1. sodium calcium zirconium nitride Na₉CaZr₂₄N₃₆ in P2/m: r2SCAN compression modulus 133 GPa
2. vanadium sulfide VS₂ in R-3m: r²SCAN+rVV10 compression modulus 30 GPa
3. distorted rutile MoO₂: r2SCAN compression modulus 240 GPa
4. Si₁₅C₁₇ in P-42m: r2SCAN compression modulus 233 GPa
5. KNi5InN2 in P4/mmm: r2SCAN compression modulus 81 GPa
6. Al₂Ge₂Te₅ in P-3m1: r²SCAN+D4 compression modulus 29 GPa
7. Ba2Mg2As2Se in R-3m: r2SCAN compression modulus 46 GPa
8. LaCeLuPN₅ in Fmmm: r2SCAN compression modulus 178 GPa
9. BaIr2O6 in R3: r2SCAN compression modulus 89 GPa
10. ThCo₃ intermetallic in P2₁/m: r2SCAN compression modulus 109 GPa
11. CsLaSi₂Te₂O₁₂ in P-3: r²SCAN+rVV10 compression modulus 95 GPa
12. NbO(AsO₄) in Pnma: r2SCAN compression modulus 117 GPa